Simulation summary

According to scalar-relativistic r²SCAN, a pair of neutral Mg and Zn atoms in vacuum (lowest electronic state found, the interaction energy over the bare nuclei's repulsion) (remark: not checked against measurements) has a screening function (0.2 Å apart) of 0.266, a screening function (0.25 Å apart) of 0.212, a screening function (0.3 Å apart) of 0.166, a screening function (0.35 Å apart) of 0.131, a screening function (0.4 Å apart) of 0.105 and a screening function (0.45 Å apart) of 0.0845. According to scalar-relativistic r²SCAN, an isolated pair of neutral P and Ni atoms (lowest electronic state found, the interaction energy over the bare nuclei's repulsion) (remark: not checked against measurements) has a screening function (1.8 Å apart) of -0.000652. According to scalar-relativistic r²SCAN, a pair of neutral C and Sn atoms in vacuum (lowest electronic state found, the interaction energy over the bare nuclei's repulsion) (remark: not checked against measurements) has a screening function (0.45 Å apart) of 0.0899, a screening function (0.5 Å apart) of 0.0745, a screening function (0.6 Å apart) of 0.0503, a screening function (0.7 Å apart) of 0.0340, a screening function (0.8 Å apart) of 0.0233 and a screening function (0.9 Å apart) of 0.0163. According to scalar-relativistic r²SCAN, the Sc + Sc system (two neutral atoms in free space) (lowest electronic state found, the interaction energy over the bare nuclei's repulsion) (remark: not checked against measurements) has a screening function (0.2 Å apart) of 0.267, a screening function (0.25 Å apart) of 0.212, a screening function (0.3 Å apart) of 0.167, a screening function (0.35 Å apart) of 0.133, a screening function (0.4 Å apart) of 0.106 and a screening function (0.45 Å apart) of 0.0862. According to scalar-relativistic r²SCAN, a pair of neutral Li and Ga atoms in vacuum (lowest electronic state found, the interaction energy over the bare nuclei's repulsion) (remark: not checked against measurements) has a screening function (0.07 Å apart) of 0.591, a screening function (0.1 Å apart) of 0.495, a screening function (0.125 Å apart) of 0.431, a screening function (0.15 Å apart) of 0.377, a screening function (0.2 Å apart) of 0.287 and a screening function (0.25 Å apart) of 0.220. According to scalar-relativistic r²SCAN, an isolated pair of neutral Mg and Ar atoms (lowest electronic state found, the interaction energy over the bare nuclei's repulsion) (remark: not checked against measurements) has a screening function (0.125 Å apart) of 0.438, a screening function (0.15 Å apart) of 0.385, a screening function (0.2 Å apart) of 0.298, a screening function (0.25 Å apart) of 0.234, a screening function (0.3 Å apart) of 0.190 and a screening function (0.35 Å apart) of 0.158. According to scalar-relativistic r²SCAN, a pair of neutral Ne and Re atoms in vacuum (lowest electronic state found, the interaction energy over the bare nuclei's repulsion) (remark: not checked against measurements; lacks spin-orbit coupling, which matters here) has a screening function (1.5 Å apart) of 0.00132, a screening function (1.6 Å apart) of 0.000994, a screening function (1.8 Å apart) of 0.000530, a screening function (2 Å apart) of 0.000293, a screening function (2.2 Å apart) of 0.000171 and a screening function (2.4 Å apart) of 0.000103. At the scalar-relativistic r²SCAN level, an isolated pair of neutral Mg and Rh atoms (lowest electronic state found, the interaction energy over the bare nuclei's repulsion) (remark: not checked against measurements) shows a screening function (1.8 Å apart) of 0.000234, a screening function (2 Å apart) of -0.000186 and a screening function (2.2 Å apart) of -0.000376. According to scalar-relativistic r²SCAN, a pair of neutral P and Mn atoms in vacuum (lowest electronic state found, the interaction energy over the bare nuclei's repulsion) (remark: not checked against measurements) has a screening function (1.8 Å apart) of -0.000336 and a screening function (2 Å apart) of -0.000727. At the scalar-relativistic r²SCAN level, a pair of neutral Si and Ir atoms in vacuum (lowest electronic state found, the interaction energy over the bare nuclei's repulsion) (remark: not checked against measurements) shows a screening function (0.25 Å apart) of 0.162, a screening function (0.3 Å apart) of 0.124, a screening function (0.35 Å apart) of 0.0970, a screening function (0.4 Å apart) of 0.0772, a screening function (0.45 Å apart) of 0.0617 and a screening function (0.5 Å apart) of 0.0494. At the scalar-relativistic r²SCAN level, a pair of neutral Fe and Cd atoms in vacuum (lowest electronic state found, the interaction energy over the bare nuclei's repulsion) (remark: not checked against measurements) shows a screening function (2.2 Å apart) of 2.84e-05, a screening function (2.4 Å apart) of -2.67e-05 and a screening function (2.6 Å apart) of -4.7e-05. According to scalar-relativistic r²SCAN, a pair of neutral H and Si atoms in vacuum (lowest electronic state found, the interaction energy over the bare nuclei's repulsion) (remark: not checked against measurements) has a screening function (0.05 Å apart) of 0.729, a screening function (0.07 Å apart) of 0.658, a screening function (0.1 Å apart) of 0.568, a screening function (0.125 Å apart) of 0.503, a screening function (0.15 Å apart) of 0.446 and a screening function (0.2 Å apart) of 0.355.